r²SCAN on HSE06 geometries predicts that C_N–C_N in AlN (aluminum nitride) (charge -1, spin 1/2, about Cs symmetry, nucleus: C with 4 Al at 1.91 to 1.97 Å, part of the defect and with the most spin) has a Voronoi spin population of the atom of 0.379 electrons.